GeSSe (space group #25) by r2SCAN+D3(BJ) → enthalpy of formation -0.3 eV per atom
Ag₂O₄P (space group #70), substitutional sulfur impurity at the phosphorus site (SP), 1/6 substitution by BEEF-vdW (remark: doubtful: it includes the strain energy of another functional's geometry) → substitution energy 2.3 eV
Ba2GeAs2 (space group P21/c), Sb substituting for As (site 2 of 2), 1 in 16 by r²SCAN → calculated largest energy gap near the Fermi level 0.681 eV, calculated energy gap between occupied and unoccupied states 0.681 eV
Cl₂CuFK (space group #140) by r²SCAN → lattice parameter a 7.147 angstrom, unit cell dimension c 7.763 angstrom
AlNi₂Pt₃ (0 1 0) surface (space group #65), 5.8-Å-thick slab by HSE → density of electronic states g(E) within roughly 0.2 eV on either side of the Fermi level 0.226 states/eV per atom, degree of spin polarisation around EF -19.40 %
MgY5Sc4 (space group P4/mmm) by GGA-PBEsol → calculated electronic band gap 0.0 eV
rubidium tin trichloride (1 0 0) surface (space group #11), 16.5-Å-thick slab by PBEsol+D3 (remark: doubtful: it includes the strain energy of another functional's geometry) → E_surf 0.3 J/m2
As₂CaCrNi (space group #119), substitutional copper impurity at the chromium site (CuCr), 1/5 substitution by MACE-MPA-0 (machine-learned potential) → substitution energy -0.2 eV
Br₆CrCs₂Li (space group #164) by SevenNet-0 (machine-learned potential) → volume 34 A^3/atom
cubic BaFeO3 (space group Pm-3m), Ni substituting for Fe, 1 in 7 by PBEsol+DMFT → largest long-lived d-shell local moment in the paramagnetic state 3.527 μ_B, maximum short-time (τ = 0) d-shell moment 3.716 μ_B
Mo₃Nb₂ (0001) surface (space group #166), 9.2-Å-thick slab by HSEsol (remark: doubtful: it includes the strain energy of another functional's geometry) → E_surf 3.8 J/m2
Mg₂O₇SrTi₂ (space group #8) by r²SCAN → enthalpy of formation -3.2 eV per atom
CHf₂N₂V (space group #156) by MACE-MPA-0 (machine-learned potential) → lowest ω_opt(Γ) (< 0 if imaginary) 82.84 cm^-1
AuRu₄Sc₅ (space group #123) by r²SCAN → volume 17 A^3/atom
strontium molybdate (space group #63) by HSE → enthalpy of formation -2.5 eV per atom; vs expt.: SrMoO4 (I41/a): formation enthalpy -369.8 kcal/mol (298 K)
strontium sulfite (0 1 0) surface (space group #11), 5.3-Å-thick slab by r²SCAN → calculated minimum direct energy gap 5.101 eV
AgBa₂Cu (space group #160), neutral barium vacancy (VBa) (site 1 of 2), 28-atom supercell, referenced to the pure elements by r2SCAN+SOC (remark: doubtful: it includes the strain energy of another functional's geometry) → formation energy 1.9 eV
Sc5Sb4Bi (space group Immm), neutral Sc vacancy (site 2 of 3), 30-atom cell, from the pure elements by GGA-PBEsol → formation energy 3.8 eV
C₂SeTeZr₄ (space group #187), substitutional titanium impurity at the zirconium site (TiZr) (site 1 of 2), 1/16 substitution by GGA-PBEsol → substitution energy 0.6 eV
Al₃TiZr₂ (space group #194), neutral zirconium on the aluminum site (ZrAl), calculated in a cell of 36 atoms by r²SCAN (remark: doubtful: the average over energy may be far from the value at the Fermi level itself, and can even change the other way) → density of electronic states g(E) within roughly 0.4 eV on either side of the Fermi level 0.853 states/eV per atom
Co2PtAl4 (space group C2/m) by SevenNet-l3i5 (machine-learned potential) → volume 14 A^3/atom
Ga₃LaRh (space group #107) by r²SCAN → enthalpy of formation -0.8 eV per atom
Ge₃Ni₅ (space group #193) by SOGGA → density of electronic states g(E) within roughly 0.4 eV on either side of the Fermi level 0.423 states/eV per atom
Ag₅Au (10-10) surface (space group #189), 8.6-Å-thick slab by EAM (force field) → E_surf 1.0 J/m2
Cu₂LaO₄Y (space group #164) by GGA-PBEsol (remark: without LO-TO splitting) → highest optical phonon frequency at Γ 717 cm^-1
Al₆Ni₅Pt (space group #123), neutral aluminum vacancy (VAl) (site 2 of 3), 48-atom supercell, referenced to the pure elements by r²SCAN → formation energy 1.9 eV
AgCs₂F₆Lu (1 1 0) surface (space group #225), 9.7-Å-thick slab by HSE → E_vac − E_CBM 2.8 eV
ordered NiSe₀.₅S₁.₅, substitutional phosphorus impurity at the selenium site (PSe) in a sheet, 1/6 substitution by HSE → WF 5.7 eV
Mo₃Ti₂ (space group #166) by r2SCAN+SOC → density of electronic states g(E) within roughly 0.2 eV on either side of the Fermi level 0.949 states/eV per atom
Au7CuAl2 (space group I4/mmm), (100) surface, 8.3 Å film by SG4 (remark: doubtful) → density of electronic states g(E) within roughly 0.2 eV on either side of the Fermi level 0.390 states/eV per atom
AlAs₄Ga₂In (space group #25), neutral gallium vacancy (VGa) (site 1 of 2), calculated in a cell of 32 atoms by GGA-PBEsol (remark: doubtful) → net μ_spin per cell 0.188 μ_B, maximum site-projected spin moment 0.015 μ_B
BCCoLa (space group #129) by PBEsol+DMFT → largest long-lived d-shell local moment in the paramagnetic state 0.539 μ_B, maximum short-time (τ = 0) d-shell moment 1.489 μ_B, quasiparticle mass enhancement 1/Z 1.742